compound; symmetry; case; theory; result
ZrW2AlC2; P63/mmc; -; PET-OMat-S (machine-learned potential); heat of formation -0.36 eV/atom
tetragonal UPd2Si2; I4/mmm; +3.6% equibiaxial strain in (001); MACE-MPA-0 (machine-learned potential); "energy relative to the unstrained structure 17.04 meV per atom; mean in-plane stress σ∥ (positive = tensile) 4.163 GPa"
orthorhombic Mg2Co2Ga; Immm; cell parameters taken from Mg2Pd2Ga; DFT (PBEsol); "mean nearest-neighbor separation 2.611 Å; average of the 10 shortest interatomic distances from the Co site 2.739 Å"
chalcopyrite MgGeAs2; -; -; mBEEF; cell volume per atom 24.7 A^3/atom
hexagonal Mg3La3RuPd2; P-62m; -; DFT (r2SCAN); "calculated density 6.284 g/cm^3; mean nearest-neighbor separation 2.909 Å; cell parameter a 7.562 Å; cell parameter along the c axis 4.288 Å; average of the 9 shortest interatomic distances from the Ru site 2.867 Å"
orthorhombic MgSn2Bi2; Cmc2_1; -; DFT (r2SCAN); DOS within ~0.2 eV of EF 0.393 states/eV per atom
SnMnCrO6; P312; -; hybrid DFT (HSE06); highest spin moment of any atom 2.920 μ_B
CoNi3Cu3; I4mm; -; MACE-MPA-0 (machine-learned potential); "C44 108.1 GPa; Hill-averaged Poisson ratio 0.314; longitudinal acoustic velocity (polycrystalline average) 5.458 km/s; polycrystalline shear wave velocity 2.842 km/s; elastic-constant Debye temperature TD 420.8 K"
hexagonal GaSeF; P6_3mc; -; hybrid DFT (HSE06); heat of formation -1.25 eV/atom
Ti4AlN3; P63/mmc; +1% biaxial strain in the (10-10) plane; DFT (PBEsol); "energy relative to the unstrained structure 2.895 meV per atom; mean in-plane stress σ∥ (positive = tensile) 4.333 GPa"
monoclinic C5H4O3; P2_1/c; at p = 4 GPa; HSE06+D3; calculated band gap Eg 4.40 eV
cubic Ba2MgSeO6; Fm-3m; +2.4% equibiaxial strain in (001); vdW-DF-cx; calculated minimum direct energy gap 0.573 eV